Computed values

Task: estimate the r²SCAN result for the tetragonal Mg4As2S (100) surface [I-42d] (remark: may be polar).
Answer: surface energy 0.80 J/m2

Q: What does r2SCAN+rVV10 give for the monoclinic LaBiO4 (11-2) surface [P21/c]?
A: The surface energy is 0.85 J/m2.

Q: What does r²SCAN give for the (110) surface of SrYScTe4 [P2/m]?
A: The surface energy is 0.42 J/m2.

Task: estimate the r2SCAN+rVV10 result for the monoclinic Ca2V3O8 (31-1) surface [C2/m].
Answer: surface energy 0.81 J/m2